Computed values

formula; symmetry; system; method; isotropic ¹⁴N hyperfine coupling a [MHz]; axial ¹⁴N hyperfine coupling b (A∥ = a + 2b) [MHz]; quadrupole coupling eQVzz/h of ¹⁴N [MHz]; net spin on the atom (in its Voronoi cell) [electrons]
wurtzite AlN; No. 186; complex of zinc on the aluminum site and hafnium on the aluminum site (Zn(Al)–Hf(Al)), charge -1, spin 1/2, about Cs symmetry, nucleus: N with 4 Al at 1.87 to 1.90 Å, 3.55 Å from the atom with the most spin; PBEsol on HSE06 geometries; 26.7; 1.16; 0.05; 0.040